Simulation summary

compound  space group  functional  conduction-band effective mass [m₀]
Cd2SSe2TeZn2  P3, No. 143  AM05  0.10